First-principles data

compound  symmetry  method  result
tetragonal CsSn₂Br₅  I4/mcm, no. 140  r2SCAN+rVV10  hole mass (in the ab plane) 2.4 m_e; hole mass (along c) 4.3 m_e
triclinic EuB₂O₄Cl  P-1, no. 2  r2SCAN  hole mass (at 7° from the normal to the ac plane) 2.0 m_e; hole mass (along a) 16 m_e
rhombohedral Ag₂ReCl₆  R-3, no. 148  r2SCAN+rVV10  hole mass (in the ab plane) 2.3 m_e; hole mass (along c) 2.3 m_e
CsAlSnF6  Cm  r2SCAN  hole mass (along a) 1.6 m_e; hole mass (along b) 1.7 m_e
orthorhombic AgCuI₂  Pmn2₁, no. 31  r2SCAN+rVV10  hole mass (along a) 0.65 m_e; hole mass (along c) 1.0 m_e; hole mass (along b) 1.8 m_e
orthorhombic LiCoP₃O₉  P2₁2₁2₁, no. 19  r2SCAN+U  hole mass (along c) 5.8 m_e; hole mass (along b) 6.2 m_e; hole mass (along a) 10 m_e
orthorhombic TaSbO₄  Pnna, no. 52  r2SCAN  hole mass (along c) 2.8 m_e; hole mass (along b) 3.0 m_e; hole mass (along a) 3.2 m_e
monoclinic Tl₃PrNd₂Se₆  C2/m, no. 12  r2SCAN+rVV10  hole mass (normal to the ab plane) 0.19 m_e; hole mass (along a) 0.38 m_e; hole mass (along b) 0.38 m_e
trigonal BiSnSe  P3m1, no. 156  r2SCAN+rVV10  hole mass (in the ab plane) 0.17 m_e; hole mass (along c) 0.85 m_e
trigonal MgZnPdF₆  P-31c, no. 163  r2SCAN  hole mass (in the ab plane) 19 m_e
tetragonal Cs₂TaBr₂Cl₄  I4/mmm, no. 139  r2SCAN+rVV10  hole mass (in the ab plane) 2.1 m_e; hole mass (along c) 1.6 m_e
HgZn3(CO3)4  R32  r2SCAN  hole mass (in the ab plane) 4.5 m_e; hole mass (along c) 8.1 m_e
monoclinic Na₂NpO₃  C2/m, no. 12  r2SCAN  hole mass (along a) 21 m_e
triclinic Fe₁₃Ti₇O₃₀  P1, no. 1  r2SCAN+U  hole mass (at 4° from b) 19 m_e
monoclinic Cs₂MoO₂S₂  P2₁/c, no. 14  r2SCAN+rVV10  hole mass (at 28° from the normal to the bc plane) 2.7 m_e; hole mass (along b) 6.7 m_e; hole mass (at 8° from [10−1]) 21 m_e
tetragonal Mg₃BN₃  P4/mmm, no. 123  r2SCAN  hole mass (in the ab plane) 0.65 m_e
trigonal Rb₃CaMg₂Br₉  P-3m1, no. 164  r2SCAN+rVV10  hole mass (in the ab plane) 1.6 m_e; hole mass (along c) 1.6 m_e
monoclinic Tl₂RuBr₆  C2/m, no. 12  r2SCAN+rVV10  hole mass (normal to the ab plane) 1.6 m_e; hole mass (along b) 2.0 m_e; hole mass (along a) 32 m_e
monoclinic Pb₂Mn₃O₈  C2/m, no. 12  r2SCAN+U+rVV10  hole mass (at 17° from the normal to the bc plane) 1.2 m_e; hole mass (at 17° from c) 2.5 m_e; hole mass (along b) 4.1 m_e
wurtzite CdO  P6₃mc, no. 186  r2SCAN  hole mass (in the ab plane) 1.3 m_e; hole mass (along c) 2.7 m_e
orthorhombic RbNaAg₂Cl₄  I222, no. 23  r2SCAN+rVV10  hole mass (along b) 0.60 m_e; hole mass (along a) 0.70 m_e; hole mass (along c) 1.7 m_e
tetragonal RbNa₂SbS₄  I-42m, no. 121  r2SCAN+rVV10  hole mass (in the ab plane) 2.7 m_e; hole mass (along c) 2.2 m_e
NiAs-type MgTe  P6₃/mmc, no. 194  r2SCAN+rVV10  hole mass (in the ab plane) 1.7 m_e; hole mass (along c) 0.23 m_e
monoclinic Li₄GeRuO₆  C2, no. 5  r2SCAN  hole mass (along b) 2.6 m_e; hole mass (at 8° from a) 2.8 m_e; hole mass (at 8° from the normal to the ab plane) 9.7 m_e
hexagonal Ba₃As₂P  P-62m, no. 189  r2SCAN+rVV10  hole mass (in the ab plane) 2.6 m_e; hole mass (along c) 0.84 m_e
monoclinic PmSmHo₂N₄  P2/m, no. 10  r2SCAN  hole mass (along b) 0.46 m_e; hole mass (at 3° from the normal to the bc plane) 0.49 m_e; hole mass (at 3° from c) 0.50 m_e
trigonal PbMgCdF₆  P-31c, no. 163  r2SCAN  hole mass (in the ab plane) 1.6 m_e; hole mass (along c) 1.2 m_e
tetragonal ErVO₄  I4₁/amd, no. 141  r2SCAN  hole mass (in the ab plane) 3.5 m_e; hole mass (along c) 6.8 m_e
monoclinic PSeBr  P2₁/c, no. 14  r2SCAN+rVV10  hole mass (at 21° from the normal to the bc plane) 0.86 m_e; hole mass (along [10−1]) 3.2 m_e; hole mass (along b) 4.5 m_e
monoclinic MnVO₄  C2/m, no. 12  r2SCAN+U  hole mass (along b) 3.0 m_e; hole mass (at 6° from [10−1]) 15 m_e; hole mass (at 20° from the normal to the ab plane) 22 m_e
CaFeSn(PO4)3  R3c  r2SCAN+U  hole mass (in the ab plane) 1.7 m_e; hole mass (along c) 9.1 m_e
Cs4Ag2SbP  Amm2  r2SCAN+rVV10  hole mass (along b) 1.0 m_e; hole mass (along a) 2.6 m_e; hole mass (along c) 3.2 m_e